First-principles data

W2Mo2Se7Te (P3m1) by PBE+D3(BJ) => hole effective mass mh* harmonically averaged over directions 1.320 m_0
cubic CsO4Cl by r²SCAN (remark: doubtful) => hole effective mass mh* harmonically averaged over directions 3.622 m_0
scandium aluminate (R32, No. 155), using the GaAlO3 cell parameters by PBEsol => hole effective mass mh* harmonically averaged over directions 2.401 m_0
Al3GaSe6 (R3, No. 146) by PBE => hole effective mass mh* harmonically averaged over directions 0.499 m_0, Hill-averaged shear modulus GH 32.37 GPa, Young's modulus (Voigt–Reuss–Hill average) 84.35 GPa, elastic stiffness c11 123.9 GPa, elastic stiffness c12 54.63 GPa
ZrGeSi2O8 (P2/m, No. 10), (100) biaxial strain, ε = +2% by LDA => hole effective mass mh* harmonically averaged over directions 1.864 m_0
PbGe3Si2N8 (C2, No. 5) by PBEsol => hole effective mass mh* harmonically averaged over directions 1.311 m_0
HgZn5S4Se2 (Cm, No. 8), (001) biaxial strain, ε = +0.5% by PBE+D3 => hole effective mass mh* harmonically averaged over directions 0.403 m_0
zirconia (P42/nmc, No. 137), [110], [001] shear strain component = +3.38% by GLLB-SC (remark: doubtful) => hole effective mass mh* harmonically averaged over directions 1.797 m_0
GaAlS3 (Cm, No. 8) by PBEsol (remark: doubtful) => hole effective mass mh* harmonically averaged over directions 1.064 m_0
GeSc4Te7 (P-3m1), -0.8% biaxial strain in the (0001) plane by PBE => hole effective mass mh* harmonically averaged over directions 0.356 m_0
Zn2SSe (R3m) by PBEsol => hole effective mass mh* harmonically averaged over directions 0.305 m_0
rhombohedral perovskite potassium niobate by PBEsol (remark: doubtful) => hole effective mass mh* harmonically averaged over directions 1.357 m_0
Mo3WSe8 (Pmm2), +1.5% biaxial strain in the (010) plane by r2SCAN+rVV10 => hole effective mass mh* harmonically averaged over directions 0.767 m_0
NaCa2LaTi4O12 (P-42m, No. 111) by PBE => hole effective mass mh* harmonically averaged over directions 1.805 m_0
magnesium silicon arsenide (Pna21, No. 33) by PBEsol => hole effective mass mh* harmonically averaged over directions 0.279 m_0
Mo2SeTe3 (P3m1, No. 156), (0001) biaxial strain, ε = -1.5% by PBE+D3(BJ) => hole effective mass mh* harmonically averaged over directions 2.564 m_0, elastic strain energy 5.937 meV atom⁻¹, half-trace of the in-plane stress tensor (compression negative) -2.735 GPa
Ge5Si11 (Pm, No. 6), (001) biaxial strain, ε = +1% by GLLB-SC => hole effective mass mh* harmonically averaged over directions 0.198 m_0
cubic perovskite lanthanum aluminate, uniaxially strained by +2% along [110], zero transverse strain by PBE (remark: doubtful) => hole effective mass mh* harmonically averaged over directions 0.935 m_0
Ge5SiN8 (R-3m, No. 166) by RPBE => hole effective mass mh* harmonically averaged over directions 0.785 m_0
BAlN2 (P3m1) by optB86b-vdW => hole effective mass mh* harmonically averaged over directions 0.830 m_0
YLuO3 (P-3m1, No. 164) by RPBE => hole effective mass mh* harmonically averaged over directions 1.152 m_0
Sr2YTaO6 (Amm2), on the lattice of Sr2ScTaO6 by PBEsol (remark: doubtful) => hole effective mass mh* harmonically averaged over directions 0.708 m_0
rutile (titanium dioxide) by PBEsol => hole effective mass mh* harmonically averaged over directions 2.885 m_0; vs lab value: TiO2 (anatase, I41/amd): hole mass = 0.8 m_e (298 K)
GeTiO4 (P312, No. 149) by LAK (remark: doubtful) => hole effective mass mh* harmonically averaged over directions 2.563 m_0